First-principles data

r²SCAN+SOC run on LaTiAl4 [P6/mmm], +1.5% uniaxial strain along [11-20] finished: density of states within about 0.2 eV of the Fermi level = 0.584 states/eV per atom, energy relative to the unstrained cell = 2.078 meV/atom, uniaxial stress, positive in tension = 2.174 GPa